the encounter complex in the gas-phase protolytic reaction of WBr2F3 with HF yielding WBrF4 and HBr (doublet) was studied in ωB97X-D3(BJ), where its d(H–Br) for the bond formed by the reaction equals 2.48 Å and its hydrogen-bromine bond order from Mayer analysis for the bond that the reaction forms equals 0.07.